{"formula": "Ge•(Si₂Ge) dangling bond near the relaxed Si0.5Ge0.5(001)/SiO2 boundary", "case": "0.9 Å into the Si0.5Ge0.5 from interface 1, total charge 0, reaction: Ge• + NH3 → Ge-NH2 + H", "xc": "RPBE", "remark": "one path at one site in one model; the bonds that change differ from those named; the released atom ends up bonded, not free; not checked against measurements", "activation energy for the reverse reaction, E_a,r [eV]": 0.03}
{"formula": "rocksalt magnesium oxide", "case": "Zr incorporated on the Mg sublattice, net charge: +1, unpaired electrons: 1, free-carrier scattering omitted", "xc": "HSE06 (partly with r2SCAN force constants) + T-matrix and Boltzmann transport", "remark": "the same calculation in r2SCAN missed its lab check on dopants that give free carriers; the defect's scattering is probably a little low; leaves out scattering by the defect's spin or reorientation", "defect concentration at which κ_latt(300 K) is 10% below its defect-free value [per cm³]": 2.3e+19, "defect concentration at which κ_latt(300 K) is 50% below its defect-free value [per cm³]": 3.8e+20}
{"formula": "niobium monocarbide (NbC)", "sg": "Fm-3m", "case": "Ga incorporated on the Nb sublattice", "xc": "DFT (r2SCAN)", "remark": "not checked against measurements", "solution energy of Ga relative to bulk Ga and bulk Nb [eV]": 3.99}
{"formula": "RhCl(CO)2 + GeH4 → RhH(GeH3)Cl(CO)2 (gas phase, oxidative addition)", "xc": "CCSD(T)//ωB97X-D3(BJ)", "remark": "the same calculation in ωB97M-V missed its lab check on activation energies; its basis overbinds saddles with such heavy atoms, so the barrier is probably too low", "relative enthalpy ΔH of the singlet TS in step 2 of 2 at 298 K (separated reactants as zero) [kJ mol⁻¹]": -78.0}
{"formula": "orthorhombic Hf0.5Zr0.5O2(100) on amorphous SiO2", "case": "O vacancy with 2 La in place of Hf and Zr beside it (charge 0; 0.8 Å into the orthorhombic Hf0.5Zr0.5O2 from the interface; nearest its centre are La at 1.8 Å, O at 1.9 Å and La at 2.1 Å) in a stack", "xc": "PBEsol on HSE06 geometries", "remark": "atoms' shifts narrowly missed their lab check; one small model of the interface; the alloy is an ordered stand-in; includes a wider rearrangement of the stack; atoms move off their sites", "initial-state O 1s BE with the defect minus that without it, for one atom 3.9 Å from the defect center [eV]": -0.43, "initial-state O 1s BE with the defect minus that without it, for one atom 4.0 Å from the defect center [eV]": -0.36, "initial-state Si 2p BE with the defect minus that without it, for one atom 4.1 Å from the defect center [eV]": 0.12, "initial-state Si 2p BE with the defect minus that without it, for one atom 4.3 Å from the defect center [eV]": -0.14, "initial-state O 1s BE with the defect minus that without it, for one atom 4.4 Å from the defect center [eV]": 0.47, "initial-state O 1s BE with the defect minus that without it, for one atom 4.6 Å from the defect center [eV]": -0.33}
{"formula": "reaction Mo(PhEt)2* → Mo(PhEt)* + PhEt* on Mo(321) precovered with 5.4 CO per nm²", "case": "1.67 nm² cell, PhEt: ethylbenzene", "xc": "rev-vdW-DF2", "TS Mo···C distance (bond cleavage) [Å]": 3.00, "abs(ν_imag) at the TS, rigid slab [cm-1]": 97, "net Bader charge on the adsorbate in the activated complex [e]": -0.86, "E_ZPE(TS) − E_ZPE(IS) [eV]": 0.01}
{"formula": "gaseous NF2", "case": "name: nitrogen difluoride", "xc": "binary-encounter-Bethe (BEB) theory on Hartree-Fock orbitals with an ωB97M-V threshold", "remark": "this method missed its lab check", "maximum total electron ionization cross section σ_max [Å²]": 3.49}
{"formula": "fluorinated w-ZnO(10-10), 11.9 F nm⁻²", "case": "Cl atom (in Cl3Zr; bonded to Zr, and to Zn of the surface) of reacted ZrCl4 (split into Cl3F2Zr (with F2 from the slab, on O and Zn) and Cl (on Zn)), adsorbed at a surface density of 0.75 × 10¹⁴ per cm²", "xc": "HSE06 ΔSCF on r2SCAN+rVV10 geometries", "remark": "not checked against measurements; the surface is metastable, as it has a lower form; other products may be lower", "Cl 2p3/2 core-level shift (CLS) from the line of Cl bound to Zr in gas-phase ZrCl4 [eV]": 0.11}
{"formula": "hydroxylated β-phase Ga2O3(010) surface, with terminal and bridging OH densities of 5.8 and 5.8 nm⁻²", "case": "reaction O-H* + ZnEt2 → O-ZnEt* + C2H6 (first ligand exchange), simulation cell of area 1.37 nm²", "xc": "rev-vdW-DF2//r2SCAN+rVV10", "remark": "r2SCAN+rVV10 missed its lab check on barriers", "ΔE‡ relative to the adsorbed reactants [eV]": 0.40, "E_TS relative to the separated reactants [eV]": -0.33, "reverse barrier from the adsorbed products [eV]": 1.77, "overall activation energy (maximum energy increase from any state to any later state, including desorption) [eV]": 0.40}
{"formula": "complex of one oxygen vacancy and 2 fluorine atoms near the a-ZrO2/a-Al2O3 interface", "case": "0.1 angstroms inside the Al2O3 (amorphous) from interface 1", "xc": "hybrid DFT (HSE06)", "remark": "one site in one model; a nearby site is lower; a lower state of another sort isn't counted; its depth differs with its charge; not checked against measurements", "binding energy of 2 F relative to free atoms (positive = bound), in charge state 0 before and after [eV]": 12.21}
{"formula": "Ta5N6", "sg": "P63/mcm", "case": "Li on Ta's site, the lowest of the inequivalent sites", "xc": "RPBE on r2SCAN geometries", "remark": "not checked against measurements", "solution energy of Li relative to bulk Li and bulk Ta [eV]": -1.62}
{"formula": "grain boundary diffusion of Pd along the Σ5 (210)[001] symmetric tilt grain boundary in fcc Rh", "xc": "DFT-PBEsol", "remark": "the same calculation in r2SCAN missed its lab check", "diffusion activation energy along [001], including any defect formation [eV]": 2.56, "diffusion activation energy along [1-20], including any defect formation [eV]": 2.83, "minimum activation energy over directions, referenced to bulk diffusion [eV]": -1.38, "Q_gb,min − Q_bulk + E_seg [eV]": -1.78}
{"formula": "MoO2Cl* scission to MoOCl* + O* on Si-terminated Mo3Si (110) precovered by 8.9 O nm⁻²", "case": "A = 1.35 nm²", "xc": "RPBE//rev-vdW-DF2", "remark": "the surface itself rearranges; the layer rearranges into a higher form than its reference, and a lower one may exist; the layer has a lower arrangement that the search missed; the barrier may be far too high, as the path may not begin at the reactant's lowest pose", "activation energy from the adsorbed reactant [eV]": 0.60}
{"formula": "β-Si3N4(0001) with 6.0 OH and 6.0 NH per nm²", "case": "etch step (*N)2(*NH)Si(OH) + HF(g) + NH3(g) → (*N)(*NH)SiF(OH) + *NH + NH3(g) (HF breaking the Si-N back bond (to *N), with NH3 as the proton's relay), 1.50 nm² cell", "xc": "transition-state theory on HSE06-D3(BJ)//r2SCAN+rVV10 with a CCSD(T) cluster correction", "remark": "r2SCAN+rVV10 missed its lab check on barriers; a higher saddle may lie on the way; a proton is already shared or passed in the adsorbed state; the saddle covers only a later part of the step; the surface is metastable, as it has a lower form", "log base 10 of the per-second reaction rate constant of the adsorbed species at 25 °C": -12.4, "log base 10 of the per-second reaction rate constant of the adsorbed species at 250 °C": -1.1, "log base 10 of the per-second reaction rate constant of the adsorbed species at 600 °C": 4.9}
{"formula": "rutile germania", "case": "vacancy on the Ge sublattice, net magnetization 2 μB (q = -2), 1 μB (q = -3)", "xc": "HISS", "remark": "such barriers missed their lab check, and real ones can be far lower", "classical electron-capture energy barrier from the crossing of the configuration-coordinate curves, initial charge -2 [eV]": 0.12, "Marcus barrier for conduction-band electron capture by the -2 charge state [eV]": 0.14, "Marcus hole-capture barrier, q = -3 [eV]": 0.11}
{"formula": "amorphous InGaZnO4 (cooled at 3 K/ps)", "case": "Ga atom (bonded to 4 O; 3.60 Å from the defect) at an O vacancy (charge +2; the missing O was bonded to 1 Ga and 2 Zn; nearest metals Zn at 2.1 Å, Ga at 2.1 Å, Zn at 2.9 Å, In at 2.9 Å and Ga at 3.1 Å)", "xc": "DFT (r2SCAN)", "remark": "such values missed their lab check; a learned potential made the glass; includes a lasting rearrangement of the glass", "gallium-71 quadrupolar coupling C_Q [MHz]": -20.7, "η_Q": 0.15}
{"formula": "ruthenium aluminide (RuAl)", "sg": "Pm-3m", "case": "substitutional-interstitial Ti-N pair (Ti on the Al site), CsCl prototype, 108-site supercell, pair distance 3.41 Å, 2 common host neighbours, N coordinated by 2 Al and 4 Ru", "xc": "RPBE on rescaled r2SCAN geometries", "remark": "not checked against measurements", "binding energy of the complex (positive if association is favoured) [eV]": -0.048}
{"formula": "α-aluminum oxide", "case": "Y incorporated on the Al sublattice next to Y incorporated on the Al sublattice, charge +2, spin 1, about C1 symmetry, nucleus: O with 3 Al at 1.87 to 2.02 Å, with the most spin", "xc": "hybrid DFT (HSE06)", "oxygen-17 hyperfine interaction tensor eigenvalue closest to zero [MHz]": 32.1, "intermediate-magnitude principal value of the ¹⁷O hyperfine tensor [MHz]": 32.2, "¹⁷O HFC principal value A_ii (greatest in magnitude) [MHz]": -132, "core correction A_1c to the ¹⁷O Fermi-contact hyperfine coupling [MHz]": 46.1}
{"formula": "O vacancy near the interface of amorphous Al2O3 on single-layer WSe2", "case": "3.8 Å deep in the a-Al2O3 layer measured from interface 2, bonded to 3 Al", "xc": "HSE06+D3(BJ)", "remark": "one site in one model; a nearby site is lower; a lower state of another sort isn't counted; not converged with the cell's size; a lower structure may be missing; this method missed its lab check", "ε(+2/0) − E_VBM (monolayer WSe2) [eV]": 1.73, "ε(+2/0) below the CBM of monolayer WSe2 [eV]": 0.02, "E_t − E_v (+2/0), a-Al2O3 [eV]": 4.01, "E_c − E(+2/0), amorphous Al2O3 [eV]": 1.43}
{"formula": "gaseous TiEt4", "case": "name: tetraethyltitanium", "xc": "binary-encounter-Bethe (BEB) theory on Hartree-Fock orbitals with an ωB97M-V threshold", "remark": "not checked against measurements", "maximum total electron ionization cross section σ_max [Å²]": 27.2, "energy of the electron-impact ionisation cross-section maximum [eV]": 72}
{"formula": "gas-phase oxidative addition Pt(CH3)2(COD) + N2H4 → Pt(CH3)2(NH2)2(COD)", "case": "cod: 1,5-cyclooctadiene", "xc": "PW6B95-D3(BJ)//ωB97X-D3(BJ)", "remark": "the same calculation in ωB97M-V missed its lab check on transition metals' reaction enthalpies; the path may end in a higher isomer of the product", "enthalpy change from reactants to products at 298 K [kJ mol⁻¹]": 34.2}
{"formula": "wurtzite gallium nitride", "case": "Li incorporated on the Ga sublattice next to Ge incorporated on the Ga sublattice, net magnetization 2 μB (q = +1), 1 μB (q = 0)", "xc": "hybrid DFT (HSE06)", "remark": "the carrier changes its orbital on the way; from an extrapolated curve; such barriers missed their lab check, and real ones can be far lower", "classical electron-capture energy barrier from the crossing of the configuration-coordinate curves, initial charge +1 [eV]": 1.80, "Marcus barrier for conduction-band electron capture by the +1 charge state [eV]": 2.17, "height of the crossing point above the initial-state minimum in the configuration coordinate diagram, hole capture at q = 0 [eV]": 0.06, "Marcus hole-capture barrier, q = 0 [eV]": 0.06}
{"formula": "hydroxyl-terminated monoclinic HfO2(-111) with 2.3 terminal and 2.3 bridged OH per nm²", "case": "band of the scissor of CH2 bonded to two C (one mode per cell) at the reacting site after the step O-H* + Ru(EtCp)(dmpd) → O-Ru(EtCp)* + Hdmpd (dmpd = 2,4-dimethylpentadienyl), simulation cell of 1.3 nm²", "xc": "r2SCAN+rVV10", "remark": "not checked against measurements; the product may have lower forms", "I_IR per cell (E ⊥ surface) [km/mol]": 1.1}
{"formula": "m-HfO2(010) between Pt(111) electrodes", "case": "F on O's site (2.4 Å into the monoclinic HfO2(010) from the electrode's outer plane; nearest its centre are F at 0.0 Å, Hf at 2.1 Å and Hf at 2.3 Å) in a stack", "xc": "PBEsol on r2SCAN geometries", "remark": "atoms' shifts narrowly missed their lab check; one small model of the interface", "initial-state Hf 4f BE with the defect minus that without it, for one atom 2.1 Å from the defect center [eV]": 0.29, "initial-state Hf 4f BE with the defect minus that without it, for one atom 2.3 Å from the defect center [eV]": 0.20, "initial-state O 1s BE with the defect minus that without it, for one atom 2.5 Å from the defect center [eV]": 0.07, "initial-state O 1s BE with the defect minus that without it, for one atom 2.6 Å from the defect center [eV]": 0.09, "initial-state Pt 4f BE with the defect minus that without it, for one atom 2.7 Å from the defect center [eV]": -0.40, "initial-state O 1s BE with the defect minus that without it, for one atom 2.7 Å from the defect center [eV]": 0.03}